formula & space group & method & remark & result \\
\hline
orthorhombic Sc3Ag2RhGe3 & Amm2 & optB86b-vdW & - & electronic density of states near the Fermi level (within about 0.4 eV) 0.497 states/eV per atom \\
cubic Mg2Rh6C & Fm-3m & PBEsol & without LO-TO splitting & ω_max(Γ) 603 1/cm \\